DFT results

[r2SCAN] PbB2O3F2 (P31m) (remark: signs depend on the cell's orientation): piezoelectric stress coefficient (e11) = 0.18 C/m², piezoelectric stress coefficient (e15) = 0.72 C/m², piezoelectric stress coefficient (e31) = 1.44 C/m², piezoelectric stress coefficient (e33) = 1.49 C/m²
[r2SCAN+rVV10 and r2SCAN] HgCd4Te5 (R3m) (remark: signs depend on the cell's orientation): piezoelectric stress coefficient (e15) = -0.05 C/m², piezoelectric stress coefficient (e22) = -0.08 C/m², piezoelectric stress coefficient (e31) = -0.05 C/m², piezoelectric stress coefficient (e33) = 0.11 C/m²
[r2SCAN] Na3P3O6N3H3·H2O (C2, monoclinic) (remark: signs depend on the cell's orientation): piezoelectric stress coefficient (e14) = -0.06 C/m², piezoelectric stress coefficient (e16) = 0.06 C/m², piezoelectric stress coefficient (e21) = -0.03 C/m², piezoelectric stress coefficient (e22) = 0.04 C/m², piezoelectric stress coefficient (e23) = 0.04 C/m², piezoelectric stress coefficient (e25) = 0.00 C/m²
[r2SCAN] Sn3Ca2O8 (P6_3mc, hexagonal) (remark: signs depend on the cell's orientation): piezoelectric stress coefficient (e15) = 0.14 C/m², piezoelectric stress coefficient (e31) = 0.42 C/m², piezoelectric stress coefficient (e33) = -0.35 C/m²
[r2SCAN] K2ZnP4O12 (Cc) (remark: signs depend on the cell's orientation): piezoelectric stress coefficient (e11) = -0.01 C/m², piezoelectric stress coefficient (e12) = 0.05 C/m², piezoelectric stress coefficient (e13) = 0.11 C/m², piezoelectric stress coefficient (e15) = -0.01 C/m², piezoelectric stress coefficient (e24) = 0.06 C/m², piezoelectric stress coefficient (e26) = -0.11 C/m²
[r2SCAN] CsNdP4O12 (P21) (remark: signs depend on the cell's orientation): piezoelectric stress coefficient (e34) = -0.03 C/m², piezoelectric stress coefficient (e36) = -0.09 C/m²
[r2SCAN and PBEsol+U] Pt2PdF9 (C2, monoclinic) (remark: signs depend on the cell's orientation): piezoelectric stress coefficient (e14) = 0.82 C/m², piezoelectric stress coefficient (e16) = 0.30 C/m², piezoelectric stress coefficient (e21) = 0.21 C/m², piezoelectric stress coefficient (e22) = -0.04 C/m², piezoelectric stress coefficient (e23) = -0.02 C/m², piezoelectric stress coefficient (e25) = 0.02 C/m²
[r2SCAN+rVV10 and r2SCAN] Bi2Ca4Te (I-42d, tetragonal) (remark: signs depend on the cell's orientation): piezoelectric stress coefficient (e14) = 0.20 C/m², piezoelectric stress coefficient (e36) = 0.25 C/m²
[r2SCAN] Sr3Sc4O9 (R3) (remark: signs depend on the cell's orientation): piezoelectric stress coefficient (e11) = -0.11 C/m², piezoelectric stress coefficient (e14) = 0.23 C/m², piezoelectric stress coefficient (e15) = -0.14 C/m², piezoelectric stress coefficient (e22) = 0.02 C/m², piezoelectric stress coefficient (e31) = -0.03 C/m², piezoelectric stress coefficient (e33) = -3.14 C/m²
[r2SCAN] Ga2Mg2SrN4 (Cm, monoclinic) (remark: signs depend on the cell's orientation): piezoelectric stress coefficient (e31) = -0.24 C/m², piezoelectric stress coefficient (e32) = -0.30 C/m², piezoelectric stress coefficient (e33) = 0.62 C/m², piezoelectric stress coefficient (e35) = -0.22 C/m²
[r2SCAN] Ge3PO4F3 (P1, triclinic) (remark: signs depend on the cell's orientation): piezoelectric stress coefficient (e31) = 0.32 C/m², piezoelectric stress coefficient (e32) = -0.19 C/m², piezoelectric stress coefficient (e33) = 0.21 C/m², piezoelectric stress coefficient (e34) = 0.07 C/m², piezoelectric stress coefficient (e35) = -0.07 C/m², piezoelectric stress coefficient (e36) = 0.20 C/m²
[r2SCAN+rVV10 and r2SCAN] Ba2ZnP2 (Cmc21) (remark: signs depend on the cell's orientation): piezoelectric stress coefficient (e15) = -0.05 C/m², piezoelectric stress coefficient (e24) = -0.46 C/m², piezoelectric stress coefficient (e31) = -0.16 C/m², piezoelectric stress coefficient (e32) = -0.60 C/m², piezoelectric stress coefficient (e33) = 0.41 C/m²
[r2SCAN] Sr2ZnSnO5 (Cmc21) (remark: signs depend on the cell's orientation): piezoelectric stress coefficient (e15) = 0.03 C/m², piezoelectric stress coefficient (e24) = -0.08 C/m², piezoelectric stress coefficient (e31) = 0.60 C/m², piezoelectric stress coefficient (e32) = 0.86 C/m², piezoelectric stress coefficient (e33) = 1.68 C/m²
[r2SCAN and HSE06] AgMg3(CO3)4 (C2) (remark: signs depend on the cell's orientation): piezoelectric stress coefficient (e34) = 0.14 C/m², piezoelectric stress coefficient (e36) = -0.05 C/m²
[r2SCAN] AlGaZn3Se6 (R3, rhombohedral) (remark: signs depend on the cell's orientation): piezoelectric stress coefficient (e11) = 0.04 C/m², piezoelectric stress coefficient (e14) = 0.02 C/m², piezoelectric stress coefficient (e15) = -0.06 C/m², piezoelectric stress coefficient (e22) = -0.01 C/m², piezoelectric stress coefficient (e31) = -0.09 C/m², piezoelectric stress coefficient (e33) = -0.03 C/m²
[r2SCAN+U+rVV10 and HSE06] N2H8VOF4 (Pna2_1, orthorhombic) (remark: signs depend on the cell's orientation): piezoelectric stress coefficient (e15) = 0.11 C/m², piezoelectric stress coefficient (e24) = 0.21 C/m², piezoelectric stress coefficient (e31) = 0.08 C/m², piezoelectric stress coefficient (e32) = 0.10 C/m², piezoelectric stress coefficient (e33) = 0.30 C/m²
[r2SCAN+rVV10 and r2SCAN] Sn2Zn2SbP3 (C2, monoclinic) (remark: signs depend on the cell's orientation): piezoelectric stress coefficient (e34) = 0.02 C/m², piezoelectric stress coefficient (e36) = 0.03 C/m²
[r2SCAN] B2SeS2 (I4_1md, tetragonal) (remark: signs depend on the cell's orientation): piezoelectric stress coefficient (e15) = 0.08 C/m², piezoelectric stress coefficient (e31) = -0.02 C/m², piezoelectric stress coefficient (e33) = -0.25 C/m²
[r2SCAN+U and HSE06] SnFeSbO6 (P4_2nm, tetragonal) (remark: signs depend on the cell's orientation): piezoelectric stress coefficient (e15) = -0.03 C/m², piezoelectric stress coefficient (e31) = 0.00 C/m², piezoelectric stress coefficient (e33) = 0.02 C/m²
[r2SCAN] Ba2NbO(PO4)2F (P21) (remark: signs depend on the cell's orientation): piezoelectric stress coefficient (e34) = 0.04 C/m², piezoelectric stress coefficient (e36) = 0.02 C/m²
[r2SCAN] WMg3N4 (Pmn2_1, orthorhombic) (remark: signs depend on the cell's orientation): piezoelectric stress coefficient (e15) = 0.18 C/m², piezoelectric stress coefficient (e24) = 0.26 C/m², piezoelectric stress coefficient (e31) = 0.51 C/m², piezoelectric stress coefficient (e32) = 0.45 C/m², piezoelectric stress coefficient (e33) = -1.32 C/m²
[r2SCAN] stannite-type SnZnCu2S4 (remark: signs depend on the cell's orientation): piezoelectric stress coefficient (e14) = 0.21 C/m², piezoelectric stress coefficient (e36) = 0.10 C/m²
[r2SCAN+rVV10 and r2SCAN] GeO (Pmn2_1, orthorhombic) (remark: signs depend on the cell's orientation): piezoelectric stress coefficient (e15) = 0.61 C/m², piezoelectric stress coefficient (e24) = -0.11 C/m², piezoelectric stress coefficient (e31) = 0.84 C/m², piezoelectric stress coefficient (e32) = 0.01 C/m², piezoelectric stress coefficient (e33) = 0.14 C/m²
[r2SCAN+U+rVV10 and HSE06] gamma-FeO(OH) (Cmc21) (remark: signs depend on the cell's orientation): piezoelectric stress coefficient (e15) = 0.04 C/m², piezoelectric stress coefficient (e24) = 0.77 C/m², piezoelectric stress coefficient (e31) = 0.30 C/m², piezoelectric stress coefficient (e32) = 0.69 C/m², piezoelectric stress coefficient (e33) = 0.58 C/m²
[r2SCAN] LiKSi2O5 (P2_1, monoclinic) (remark: signs depend on the cell's orientation): piezoelectric stress coefficient (e14) = 0.03 C/m², piezoelectric stress coefficient (e16) = 0.03 C/m², piezoelectric stress coefficient (e21) = -0.02 C/m², piezoelectric stress coefficient (e22) = -0.37 C/m², piezoelectric stress coefficient (e23) = -0.09 C/m², piezoelectric stress coefficient (e25) = 0.11 C/m²
[r2SCAN] BaMo2O5(SeO3)2 (Cmc21) (remark: signs depend on the cell's orientation): piezoelectric stress coefficient (e15) = 0.31 C/m², piezoelectric stress coefficient (e24) = -0.27 C/m², piezoelectric stress coefficient (e31) = -0.21 C/m², piezoelectric stress coefficient (e32) = -0.26 C/m², piezoelectric stress coefficient (e33) = -0.12 C/m²
[r2SCAN+U and HSE06] MgV5O12 (P1) (remark: signs depend on the cell's orientation): piezoelectric stress coefficient (e21) = 0.04 C/m², piezoelectric stress coefficient (e22) = 0.19 C/m², piezoelectric stress coefficient (e23) = -0.17 C/m², piezoelectric stress coefficient (e24) = 0.10 C/m², piezoelectric stress coefficient (e25) = -0.10 C/m², piezoelectric stress coefficient (e26) = 0.05 C/m²
[r2SCAN+rVV10 and r2SCAN] Rb6HgS4 (P63mc) (remark: signs depend on the cell's orientation): piezoelectric stress coefficient (e15) = 0.04 C/m², piezoelectric stress coefficient (e31) = 0.15 C/m², piezoelectric stress coefficient (e33) = -0.39 C/m²
[r2SCAN] Mg2Zn3SeS4 (I-4m2) (remark: signs depend on the cell's orientation): piezoelectric stress coefficient (e15) = -0.25 C/m², piezoelectric stress coefficient (e31) = -0.14 C/m²
[r2SCAN] Ag2BaSiSeS3 (P1, triclinic) (remark: signs depend on the cell's orientation): piezoelectric stress coefficient (e21) = -0.10 C/m², piezoelectric stress coefficient (e22) = 0.10 C/m², piezoelectric stress coefficient (e23) = 0.07 C/m², piezoelectric stress coefficient (e24) = -0.07 C/m², piezoelectric stress coefficient (e25) = -0.02 C/m², piezoelectric stress coefficient (e26) = -0.01 C/m²
[r2SCAN] ScAs3O9 (Cc, monoclinic) (remark: signs depend on the cell's orientation): piezoelectric stress coefficient (e31) = 0.03 C/m², piezoelectric stress coefficient (e32) = -0.12 C/m², piezoelectric stress coefficient (e33) = 0.06 C/m², piezoelectric stress coefficient (e35) = 0.08 C/m²
[r2SCAN] pseudo-orthorhombic Al2CaSi2O8 (remark: signs depend on the cell's orientation): piezoelectric stress coefficient (e14) = 0.04 C/m², piezoelectric stress coefficient (e16) = -0.10 C/m², piezoelectric stress coefficient (e21) = -0.25 C/m², piezoelectric stress coefficient (e22) = 0.24 C/m², piezoelectric stress coefficient (e23) = 0.01 C/m², piezoelectric stress coefficient (e25) = 0.01 C/m²